First-principles data

[r2SCAN+rVV10] a-Si3N4 slab terminated by NH2 (4.3 nm⁻²) and NH (4.3 nm⁻²), MoCl5 adsorbed on a full inhibitor layer of methanesulfonic acid (bound by MeSO3H + NH2* → CH3SO3* + NH3; 3.4 per nm²), 1.16 nm² cell (remark: not checked against measurements; one patch of a glass that a learned potential made; the slab has a lower form): adsorption energy of the intact molecule, negative when bound = -0.82 eV
[optB88-vdW//r2SCAN+rVV10] dehydrated surface of amorphous SiO2 bearing strained, exposed Si centers and 1.4 free OH groups per square nanometer, BCl3 adsorbed, 1.45 nm² cell (remark: not checked against measurements; one patch of a glass that a learned potential made; the slab has a lower form): adsorption energy of the intact molecule, negative when bound = -0.60 eV
[optB88-vdW//r2SCAN+rVV10] clean (100) surface of TiN, MoCl5 adsorbed on a full inhibitor layer of butanal (bound by butanal → C4H7O* + ½ H2; 5.6 per nm²), less one molecule per cell,, 1.78 nm² cell (remark: not checked against measurements; its electronic state is in doubt; the adsorbed precursor is ionized, so this holds only at about one per cell): adsorption energy of the intact molecule, negative when bound = -1.67 eV
[rev-vdW-DF2//r2SCAN+rVV10] amorphous HfO2 surface with an OH density of 6.7 nm⁻², trimethoxy(propyl)silane adsorbed, 1.19 nm² cell (remark: not checked against measurements; one patch of a glass that a learned potential made): adsorption energy of the intact molecule, negative when bound = -1.20 eV
[ωB97M-V//r2SCAN+rVV10] amorphous Al2O3 surface with an OH density of 7.2 nm⁻², (1-ethyl-1,4-cyclohexadiene)(ethylbenzene)ruthenium adsorbed, 1.11 nm² cell (remark: not checked against measurements; one patch of a glass that a learned potential made; the slab has a lower form): adsorption energy of the intact molecule, negative when bound = -1.34 eV
[optB88-vdW//r2SCAN+rVV10] bare tungsten(110), bis(ethylbenzene)molybdenum adsorbed on a full inhibitor layer of bis(dimethylamino)dimethylsilane (bound by SiMe2(NMe2)2 → SiC4H12N* + C2H6N*; 1.3 per nm²), 1.48 nm² cell (remark: not checked against measurements; a structure isn't fully relaxed): adsorption energy of the intact molecule, negative when bound = -0.98 eV
[optB88-vdW//r2SCAN+rVV10] bare ruthenium(0001), methoxo(methyl)bis(methylcyclopentadienyl)hafnium adsorbed on a full inhibitor layer of aniline (bound by aniline → C6H6N* + ½ H2; 1.9 per nm²), less one molecule per cell,, 1.57 nm² cell (remark: not checked against measurements): adsorption energy of the intact molecule, negative when bound = -1.38 eV
[optB88-vdW//r2SCAN+rVV10] bare copper(111), HfCl4 adsorbed on a full inhibitor layer of methanethiol (bound by MeSH → CH3S* + ½ H2; 6.1 per nm²), 1.48 nm² cell (remark: not checked against measurements; the inhibitors move aside, over an unknown barrier): adsorption energy of the intact molecule, negative when bound = -0.89 eV
[r2SCAN+rVV10] bare molybdenum(110), MoOCl4 adsorbed on a full inhibitor layer of acetylacetone (enol) (bound by Hacac → C5H7O2* + ½ H2; 3.3 per nm²), 1.54 nm² cell (remark: not checked against measurements; the adsorbed precursor is ionized, so this holds only at about one per cell): adsorption energy of the intact molecule, negative when bound = -2.11 eV